the (010) ordered In0.2Ga0.4Al0.4Sb surface (Cm, No. 8) (4.4 Å film) was studied in hybrid DFT (HSE06), where its EA equals 3.58 eV.
Within HSE06+D3(BJ), a two-dimensional crystal of ordered WSe1.5Te0.5 (P2/m, No. 10) (1 layer) (remark: doubtful) is found to have an ionization potential (IP) of 5.55 eV.
Fe at the Al position in C54 RuAl2 (1 in 32) was studied in DFT (r2SCAN), where its unit-cell parameter a equals 4.704 Å, its b lattice parameter equals 7.970 Å, its unit-cell parameter c equals 8.796 Å, its mean dopant–neighbour distance over the 10 closest atoms equals 2.636 Å and its ΔV_atom/V_atom equals -0.021 %.
the (001) FeRhS4 surface (P2_1/c, No. 14) (11.0 Å film) was studied in r²SCAN+rVV10, where its EA equals 4.81 eV.
Within EV93, Pd at the Zn position in 2H-zinc sulphide (1 in 18) is found to have a total magnetic moment per cell of 1.996 μ_B and a largest on-site spin moment of 0.943 μ_B.
Within DFT (r2SCAN), Au at the Zn position (site 3 of 3) in ordered Hg0.4Zn0.6S (Cm, No. 8) (1 in 9) is found to have a substitution energy E_sub of 2.90 eV.
In at the Sn position in La3RhAl3Sn2 (P31m, No. 157) (1 in 6) was studied in DFT (r2SCAN), where its substitution energy E_sub equals 0.49 eV.
Within MACE-MPA-0 (machine-learned potential), TiVNi2Ge4 (I4/mmm, No. 139) is found to have a bulk modulus B of 152 GPa.